First-principles data

LAK on r2SCAN geometries gives P63mc 4H-SiC with 0.781% substitution of C by Te (3.8×10²⁰ cm⁻³) (periodic array of neutral dopants, hexagonal site beside 4 Si, at the undoped r2SCAN lattice, site symmetry m, no SOC) (remark: not checked against measurements; another form is close in energy, and other methods may prefer it; other states lie between the host-like edges) a calculated ΔEg on doping (host-like band edges) of -0.004 eV.
TASK on r2SCAN geometries predicts that InP:Cl (F-43m, N_Cl = 6.1×10²⁰ cm⁻³, 3.12% of P sites) (periodic array of neutral dopants, at the undoped r2SCAN+rVV10 lattice, site symmetry m, no spin-orbit coupling) (remark: not checked against measurements; the host is distorted throughout the cell; other states lie between the host-like edges) has a calculated ΔEg on doping (host-like band edges) of 0.067 eV.
TASK on r2SCAN geometries predicts that ZnSe:As (F-43m, N_As = 6.9×10²⁰ cm⁻³, 3.12% of Se sites) (neutral dopants in a periodic supercell, undoped r2SCAN lattice parameters, without SOC) (remark: the same calculation in HSE06 missed its lab check) has a calculated ΔEg on doping (host-like band edges) of -0.138 eV.
LAK on r2SCAN geometries predicts that Zn2SnO4 (P4122) with W replacing 6.25% of the Zn atoms, i.e. 1.5×10²¹ W atoms per cm³ (dopants: neutral and periodic, site neighbors: 6 O, lattice: undoped r2SCAN, site symmetry: 2, SOC: off) (remark: the same calculation in HSE06 missed its lab check) has a calculated ΔEg on doping (host-like band edges) of 0.023 eV.
LAK on r2SCAN geometries gives BP:Sn (F-43m, N_Sn = 6.7×10²⁰ cm⁻³, 1.56% of B sites) (neutral dopants in a periodic supercell, undoped r2SCAN lattice parameters, without SOC) (remark: the same calculation in HSE06 missed its lab check) a calculated ΔEg on doping (host-like band edges) of -0.085 eV.
TASK on r2SCAN geometries gives cubic SrTiO3 (Pm-3m) with Ce/(Ce+Ti) = 12.5% (2.1×10²¹ cm⁻³) (neutral dopants in a periodic supercell, undoped r2SCAN lattice parameters, without SOC) (remark: the same calculation in HSE06 missed its lab check; forms that distort the whole host were lower; other states lie between the host-like edges) a calculated ΔEg on doping (host-like band edges) of 0.174 eV.
r²SCAN gives Zn2SnO4 (P4122) with substitutional Ge_Sn on 6.25% of Sn sites, 7.7×10²⁰ /cm³ (neutral dopants in a periodic supercell, undoped r2SCAN lattice parameters, without SOC) (remark: the same calculation in HSE06 missed its lab check) a calculated ΔEg on doping (host-like band edges) of -0.014 eV.
TASK on r2SCAN geometries gives wurtzite CdSe, space group P6₃mc (No. 186), doped with In at 1.39% of the Cd sites (2.4×10^20 cm^-3) (periodic impurity array (q = 0), undoped r2SCAN+rVV10 latt. params., w/o SOC) (remark: the same calculation in HSE06 missed its lab check) a calculated ΔEg on doping (host-like band edges) of -0.064 eV.
LAK on r2SCAN geometries gives the P-4m2 phase of InAlP2 with zinc substituted for 6.25% of its indium atoms (6.8×10²⁰ dopants per cm³) (ordered-alloy model without spin-orbit coupling, periodic arrangement of neutral dopant atoms, undoped bulk r2SCAN cell dimensions) (remark: the same calculation in HSE06 missed its lab check) a calculated ΔEg on doping (host-like band edges) of -0.013 eV.
TASK on r2SCAN geometries gives the P-4m2 phase of Si3Ge with gallium substituted for 0.521% of its silicon atoms (1.9×10²⁰ dopants per cm³) (long-range-ordered alloy, q = 0 dopant with periodic images, nearest neighbors 2 Si and 2 Ge, r2SCAN lattice of the undoped host, site point group mm2, no SOC) (remark: the same calculation in HSE06 missed its lab check; another form is close in energy, and other methods may prefer it) a calculated ΔEg on doping (host-like band edges) of -0.034 eV.
LAK on r2SCAN geometries predicts that cubic BN (F-43m) with Si on 3.12% of the B sites (2.7×10²¹ cm⁻³) (periodic array of neutral dopants, at the undoped r2SCAN lattice, no spin-orbit coupling) (remark: the same calculation in HSE06 missed its lab check) has a calculated ΔEg on doping (host-like band edges) of -0.224 eV.
r2SCAN on r2SCAN+rVV10 geometries predicts that P-3m1 HfS2 doped with 3.1×10^20 cm^-3 Br on S sites (1.04% substitution) (periodically doped bulk layered solid, neutral dopants, cell held at the pristine r2SCAN+rVV10 size and shape, no spin-orbit interaction) (remark: the same calculation in HSE06 missed its lab check) has a calculated ΔEg on doping (host-like band edges) of -0.002 eV.
LAK on r2SCAN+rVV10 geometries predicts that hexagonal 2H-WSe2 (P63/mmc) with Se sites 1.56% occupied by Br (5.0×10²⁰ dopants/cm³) (periodically doped bulk layered solid, neutral dopants, cell held at the pristine r2SCAN+rVV10 size and shape, no spin-orbit interaction) (remark: the same calculation in HSE06 missed its lab check) has a calculated ΔEg on doping (host-like band edges) of -0.044 eV.
r²SCAN gives α-Ga2O3 (R-3c) doped with H on 2.08% of the O sites (1.3×10²¹ cm⁻³) (neutral dopants in a periodic supercell, undoped r2SCAN lattice parameters, without SOC) (remark: the same calculation in HSE06 missed its lab check) a calculated ΔEg on doping (host-like band edges) of 0.189 eV.
r²SCAN predicts that I-substituted ZnTe (F-43m, Te-site dopant fraction 6.25%, dopant concentration 1.1×10²¹ cm⁻³) (periodic impurity array (q = 0), undoped r2SCAN+rVV10 latt. params., w/o SOC) (remark: the same calculation in HSE06 missed its lab check) has a calculated ΔEg on doping (host-like band edges) of 0.003 eV.